Simulation summary

Tricarbonyl(trimethylenemethane)ruthenium adsorbed on a full inhibitor layer of butanoic acid (bound by nPrCOOH → C4H7O2* + ½ H2; 6.1 per nm²) on bare Cu(111) (1.48 nm² cell) was studied in rev-vdW-DF2//r2SCAN+rVV10 (remark: not checked against measurements), where its E_ads of the molecule (negative = bound) equals -0.33 eV.

Within transition-state theory on rev-vdW-DF2//r2SCAN+rVV10, hydridodimethylaluminium adsorbed on a full inhibitor layer of (dimethylamino)trimethylsilane (bound by SiMe3(NMe2) + H* → SiC3H9* + C2H7N; 0.7 per nm²) on methylated amorphous SiO2 (a model of SiOCH), with 2.8 Si-CH3 and 1.4 OH per nm² (1.45 nm² cell) (remark: not checked against measurements; one patch of a glass that a learned potential made; the slab may have a lower form; with estimated vibrations) is found to have an Arrhenius activation energy for molecular desorption (250 °C) of 0.72 eV, a log10 of the rate coefficient for molecular desorption in s⁻¹ at 150 °C of 10.5 and a log10 of the rate coefficient for molecular desorption in s⁻¹ at 250 °C of 12.1.

Within rev-vdW-DF2//r2SCAN+rVV10, the reaction Ru(EtCp)2 → C14H17Ru* + H* (by C-H scission; Ru(EtCp)2 = bis(ethylcyclopentadienyl)ruthenium) at a full inhibitor layer of benzenethiol (bound by PhSH → C6H5S* + ½ H2; 1.9 per nm²), less one molecule per cell, on Ru(0001) (clean surface) (1.57 nm² periodic slab model) (remark: not checked against measurements; an unconfirmed saddle; the inhibitors move aside, over an unknown barrier) is found to have an apparent barrier (transition state vs. separated reactants) of -1.17 eV, an activation energy Ea referenced to the adsorbed state of 0.65 eV and a TS energy on the inhibited surface relative to that on the uninhibited surface, each at its best site of 0.67 eV.

The reaction O-H* + Ru(EtCp)2 → O-Ru(EtCp)* + EtCpH (Ru(EtCp)2 = bis(ethylcyclopentadienyl)ruthenium) at a full inhibitor layer of (dimethylamino)trimethylsilane (bound by SiMe3(NMe2) + H* → SiC3H9* + C2H7N; 3.1 per nm²), less one molecule per cell, on OH-covered m-HfO₂(1̄11) (terminal hydroxyls: 2.3 nm⁻², bridging hydroxyls: 2.3 nm⁻²) (1.31 nm² supercell, gas pressure 10 Pa) was studied in transition-state theory on ωB97M-V//r2SCAN+rVV10 (remark: not checked against measurements; the reference layer relaxed to a lower form; with estimated vibrations), where its log10 of net reaction events per site per second at 150 °C, disregarding competing reactions equals -21.1, its log10 of net reaction events per site per second at 250 °C, disregarding competing reactions equals -17.3 and its log10 of net reaction events per site per second at 350 °C, disregarding competing reactions equals -14.7.

Within transition-state theory on rev-vdW-DF2//r2SCAN+rVV10, the reaction C3H7O* + H2O → iPrOH + OH* at a full inhibitor layer of isopropanol (bound by iPrOH → C3H7O* + ½ H2; 4.0 per nm²) on W(110) (clean surface) (1.48 nm² supercell, gas pressure 10 Pa) (remark: r2SCAN+rVV10 missed its lab check on layers' densities and losses; includes a rearrangement of the surface; the loss may only thin the layer; the top comes before the co-reactant splits) is found to have a log10 of net reaction events per site per second at 150 °C, disregarding competing reactions of -0.9, a log10 of net reaction events per site per second at 250 °C, disregarding competing reactions of 0.5, a log10 of net reaction events per site per second at 350 °C, disregarding competing reactions of 1.2 and a log10 of net reaction events per site per second at 450 °C, disregarding competing reactions of 1.3.

Within optB88-vdW//r2SCAN+rVV10, the reaction Mo(NtBu)2(NMe2)* + H2 → MoH(NtBu)2* + HNMe2 on β-Si3N4(0001) with 6.0 OH and 6.0 NH per nm², carrying the product of O-H* + Mo(NtBu)2(NMe2)2 → O-Mo(NtBu)2(NMe2)* + HNMe2 (1.50 nm² periodic slab model) (remark: not checked against measurements; the adsorbed and transition states count from slightly different forms of the surface; the precursor's own reaction is doubtful; the reference surface relaxed to a lower form; the slab has a lower form) is found to have an activation energy Ea referenced to the adsorbed state of 1.55 eV.

The reaction [C6H6N]* + Ru(EtCp)(NC4H4) → EtCp* + [C6H6N]Ru(NC4H4) (Ru(EtCp)(NC4H4) = (ethylcyclopentadienyl)(pyrrolyl)ruthenium) at a full inhibitor layer of aniline (bound by aniline → C6H6N* + ½ H2; 4.5 per nm²) on pristine TiN(100) (1.78 nm² supercell, gas pressure 10 Pa) was studied in transition-state theory on r2SCAN+rVV10 (remark: not checked against measurements; from a constrained structure, not a true saddle; its electronic state is in doubt; the final products' energy is unknown; with estimated vibrations), where its log10 of net reaction events per site per second at 150 °C, disregarding competing reactions equals -70.9, its log10 of net reaction events per site per second at 250 °C, disregarding competing reactions equals -57.5 and its log10 of net reaction events per site per second at 350 °C, disregarding competing reactions equals -48.4.

Within ωB97M-V//r2SCAN+rVV10, the reaction O-H* + Ru(EtCp)(dmpd) → O-Ru(dmpd)* + EtCpH (Ru(EtCp)(dmpd) = (2,4-dimethylpentadienyl)(ethylcyclopentadienyl)ruthenium) on hydroxylated monoclinic ZrO₂(1̄11) with 4.5 bridging OH nm⁻² (1.33 nm² periodic slab model) (remark: r2SCAN+rVV10 missed its lab check on barriers; crowded by its periodic images) is found to have an activation energy Ea referenced to the adsorbed state of 2.29 eV and an apparent barrier (transition state vs. separated reactants) of 1.14 eV.